SnPbO2 (space group I-4m2), isolated sheet, 1L / r2SCAN+rVV10 / electron affinity (EA) 2.2 eV
Sn2NiPt (space group Pnnm) / PBE / volume per atom 19 Å3/atom
GaIn2P2As (space group Imm2), (010) face, t_film = 8.2 Å / revPBE / theoretical lowest direct band-gap energy E_dir 1.111 eV
BP (space group P63/mmc), isolated sheet, 3-layer slab / HSE06 / ionization potential 5.5 eV